{"compound": "ordered WS1.5Te0.5", "space_group": "#31", "system": "two-dimensional structure, 3 monolayers", "method": "optB88-vdW", "remark": "doubtful: the gap is so narrow that the bands may be crossed or inverted", "computed E_g [eV]": 0.03}
{"compound": "GaInO3", "space_group": "#148", "system": "(0001) surface, film thickness 18.8 Å", "experimental value": "bulk GaInO3 (β-Ga2O3 type, C2/m): band gap = 3.3 eV (approximate)", "method": "rSCAN", "computed E_g [eV]": 2.32}
{"compound": "FeB-type TiSi", "space_group": "Pnma", "system": "(001) surface, 9.9 Å film", "experimental value": "bulk TiSi (Pnma): band gap = 0 eV (metallic, no gap)", "method": "BLYP", "computed E_g [eV]": 0.00}
{"compound": "Nb3VC2", "space_group": "#156", "method": "GGA-PBE", "computed E_g [eV]": 0.00}